formula, space group, case, method, remark, "vertical luminescence energy for conduction-band electron capture, initial defect charge +1 [eV]"
monoclinic hafnium oxide, "P2_1/c, #14", "Ni-for-Hf substitution, total spin moment of 1 μB in the +1 charge state and 2 μB in the 0 charge state", r²SCAN, the same atoms are lower as another defect; the spin is unsure; a lower electronic state was found; such energies were too low in their lab check, 3.16